triclinic ordered W$_{0.5}$Mo$_{0.5}$O$_3$ (space group P1, triclinic) was studied in r²SCAN, where its volume per atom equals 15 Å³ per atom.
cubic Sc$_3$Al (space group Pm$\bar{3}$m, cubic) was studied in r²SCAN, where its G equals 45 GPa and its tensile modulus equals 110 GPa.
orthorhombic Cs$_2$AgCl$_3$ (space group Pnma, orthorhombic) was studied in HSE, where its theoretical smallest direct gap equals 4.56 eV.
Hf9Ti3Os8Pd8 (space group C2/m) was studied in r²SCAN, where its G equals 91 GPa and its tensile modulus equals 238 GPa.